Simulation summary

rock-salt SnTe, uniaxially strained by +1% along [111]
functional: TM
reflectance at 589 nm: 70.90 %
589 nm refractive index: 3.069
imaginary part of the refractive index at 589 nm: 5.062
193 nm refractive index: 1.301
imaginary part of the refractive index at 193 nm: 2.256
observed: unstrained SnTe (Fm-3m): refractive index = 6.5

MoCo<sub>2</sub>Ni (space group P4/mmm)
functional: DFT (r2SCAN)
remark: doubtful: the average over energy may be far from the value at the Fermi level itself, and can even change the other way
density of states within about 0.2 eV of the Fermi energy: 0.798 states/eV per atom

Zr<sub>4</sub>Pt<sub>4</sub>SnGeSi<sub>2</sub> (space group Pm), uniaxially strained by +1.2% along [001]
functional: DFT (r2SCAN)
mean atomic volume: 20 Å³ per atom

TiWO5 (space group C2/c)
functional: DFT (LDA)
remark: doubtful: it includes the strain energy of another functional's geometry
E<sub>form</sub>: -2.8 eV atom⁻¹